Crystal, Space group, Case, Method, Static dielectric constant
La2S2Te, Immm, -, r²SCAN, 12.8
BaCa3S4, Cmmm, -, r²SCAN, 12.9
MgCd2S2Te, Imm2, -, r²SCAN, 8.8
GaAlN2, Cm, +1.5% strain applied along the [100] axis, r²SCAN, 9.1